Computed values

According to r2SCAN, Sc3RhGaAl2Sn2 [Amm2] has an optical absorption per unit volume of a small spherical particle in water between 400 and 700 nm of 11 μm²/μm³ and an optical absorption per unit volume of a small spherical particle in water between 700 and 1350 nm of 3.9 μm²/μm³.
At the r2SCAN level, B2 PdAl [Pm-3m] shows an optical absorption per unit volume of a small spherical particle in water between 400 and 700 nm of 34 μm²/μm³ and an optical absorption per unit volume of a small spherical particle in water between 700 and 1350 nm of 0.94 μm²/μm³.
According to r2SCAN, TiTa5C4 [C2/m] has an optical absorption per unit volume of a small spherical particle in water between 400 and 700 nm of 12 μm²/μm³ and an optical absorption per unit volume of a small spherical particle in water between 700 and 1350 nm of 4.5 μm²/μm³.
According to r2SCAN, VNiP2 [Pnma] has an optical absorption per unit volume of a small spherical particle in water between 400 and 700 nm of 11 μm²/μm³ and an optical absorption per unit volume of a small spherical particle in water between 700 and 1350 nm of 4.8 μm²/μm³.
According to r2SCAN, W2C [Pnnm] has an optical absorption per unit volume of a small spherical particle in water between 400 and 700 nm of 14 μm²/μm³ and an optical absorption per unit volume of a small spherical particle in water between 700 and 1350 nm of 4.0 μm²/μm³.
According to r2SCAN, Ag5Sb [Cmmm] has an optical absorption per unit volume of a small spherical particle in water between 400 and 700 nm of 21 μm²/μm³ and an optical absorption per unit volume of a small spherical particle in water between 700 and 1350 nm of 4.4 μm²/μm³.
According to r2SCAN, YZn2In [Pmma] has an optical absorption per unit volume of a small spherical particle in water between 400 and 700 nm of 13 μm²/μm³ and an optical absorption per unit volume of a small spherical particle in water between 700 and 1350 nm of 4.5 μm²/μm³.
At the r2SCAN level, Au8InSi2 [C2/m] shows an optical absorption per unit volume of a small spherical particle in water between 400 and 700 nm of 16 μm²/μm³ and an optical absorption per unit volume of a small spherical particle in water between 700 and 1350 nm of 3.4 μm²/μm³.
At the r2SCAN level, Na2Eu2Ti3O10 [I4/mmm] shows an optical absorption per unit volume of a small spherical particle in water between 400 and 700 nm of 1.4 μm²/μm³ and an optical absorption per unit volume of a small spherical particle in water between 700 and 1350 nm of 4.3 μm²/μm³.
At the r2SCAN level, SrPd2GaAl [P4/nmm] shows an optical absorption per unit volume of a small spherical particle in water between 400 and 700 nm of 36 μm²/μm³ and an optical absorption per unit volume of a small spherical particle in water between 700 and 1350 nm of 3.9 μm²/μm³.
According to r²SCAN+rVV10, SrPdPtBi2 [P21/m] has an optical absorption per unit volume of a small spherical particle in water between 400 and 700 nm of 22 μm²/μm³ and an optical absorption per unit volume of a small spherical particle in water between 700 and 1350 nm of 7.0 μm²/μm³.
According to r2SCAN, Mg5Rh6Sb [Immm] has an optical absorption per unit volume of a small spherical particle in water between 400 and 700 nm of 21 μm²/μm³ and an optical absorption per unit volume of a small spherical particle in water between 700 and 1350 nm of 6.6 μm²/μm³.
According to r2SCAN, Nb2VW [Fm-3m] has an optical absorption per unit volume of a small spherical particle in water between 400 and 700 nm of 11 μm²/μm³ and an optical absorption per unit volume of a small spherical particle in water between 700 and 1350 nm of 4.4 μm²/μm³.
According to r2SCAN, Hf4SiC2 [Cmcm] has an optical absorption per unit volume of a small spherical particle in water between 400 and 700 nm of 13 μm²/μm³ and an optical absorption per unit volume of a small spherical particle in water between 700 and 1350 nm of 6.7 μm²/μm³.
According to r2SCAN, Mg6PtIn2 [P-62m] has an optical absorption per unit volume of a small spherical particle in water between 400 and 700 nm of 11 μm²/μm³ and an optical absorption per unit volume of a small spherical particle in water between 700 and 1350 nm of 3.0 μm²/μm³.
At the r²SCAN+rVV10 level, Ba5SrAs4 [Immm] shows an optical absorption per unit volume of a small spherical particle in water between 400 and 700 nm of 11 μm²/μm³ and an optical absorption per unit volume of a small spherical particle in water between 700 and 1350 nm of 1.4 μm²/μm³.